Computed values

PBE0-D3(BJ) gives the gas-phase reaction Y(NMe2)3 + NH3 → Y(NH2)(NMe2)2 + HNMe2 a magnitude of the transition state's imaginary frequency of 1231 cm-1, a N-H distance in the transition state (breaking bond) of 1.272 Å, a Y-N distance in the transition state (breaking bond) of 2.339 Å, a N-H distance in the transition state (forming bond) of 1.367 Å and a Y-N distance in the transition state (forming bond) of 2.370 Å.
PBE0-D3(BJ) predicts that the gas-phase reaction As(NMe2)3 + H2O → As(NMe2)2(OH) + HNMe2 has a magnitude of the transition state's imaginary frequency of 206 cm-1, a O-H distance in the transition state (breaking bond) of 1.479 Å, a As-N distance in the transition state (breaking bond) of 2.057 Å, a N-H distance in the transition state (forming bond) of 1.093 Å and a As-O distance in the transition state (forming bond) of 2.325 Å.
PBE0-D3(BJ) gives the gas-phase reaction Ge(OEt)4 + NH3 → Ge(NH2)(OEt)3 + EtOH a magnitude of the transition state's imaginary frequency of 1091 cm-1, a N-H distance in the transition state (breaking bond) of 1.242 Å, a Ge-O distance in the transition state (breaking bond) of 2.065 Å, a O-H distance in the transition state (forming bond) of 1.238 Å and a Ge-N distance in the transition state (forming bond) of 1.964 Å.
PBE0-D3(BJ) gives the gas-phase reaction Hf(NEt2)4 → HfH(NEt2)3 + EtN=CHMe a magnitude of the transition state's imaginary frequency of 132 cm-1, a C-H distance in the transition state (breaking bond) of 1.945 Å, a Hf-N distance in the transition state (breaking bond) of 2.417 Å and a Hf-H distance in the transition state (forming bond) of 1.941 Å.
PBE0-D3(BJ) gives the gas-phase reaction BH2(iBu) → BH + isobutane a magnitude of the transition state's imaginary frequency of 895 cm-1, a B-H distance in the transition state (breaking bond) of 1.283 Å, a B-C distance in the transition state (breaking bond) of 2.053 Å and a C-H distance in the transition state (forming bond) of 1.330 Å.
PBE0-D3(BJ) predicts that the gas-phase reaction Te(iPr)2 + H2O → Te(iPr)(OH) + C3H8 has a magnitude of the transition state's imaginary frequency of 1517 cm-1, a O-H distance in the transition state (breaking bond) of 1.168 Å, a Te-C distance in the transition state (breaking bond) of 2.667 Å, a C-H distance in the transition state (forming bond) of 1.477 Å and a Te-O distance in the transition state (forming bond) of 2.220 Å.
PBE0-D3(BJ) gives the gas-phase reaction MoOBr3 + SiH4 → Mo(O)HBr2 + SiH3Br a magnitude of the transition state's imaginary frequency of 256 cm-1, a Si-H distance in the transition state (breaking bond) of 1.719 Å, a Mo-Br distance in the transition state (breaking bond) of 2.561 Å, a Mo-H distance in the transition state (forming bond) of 1.779 Å and a Br-Si distance in the transition state (forming bond) of 2.546 Å.
PBE0-D3(BJ) predicts that the gas-phase reaction Ge(NEt2)4 + H2O → Ge(NEt2)3(OH) + HNEt2 has a magnitude of the transition state's imaginary frequency of 387 cm-1, a O-H distance in the transition state (breaking bond) of 1.344 Å, a Ge-N distance in the transition state (breaking bond) of 2.011 Å, a N-H distance in the transition state (forming bond) of 1.146 Å and a Ge-O distance in the transition state (forming bond) of 2.294 Å.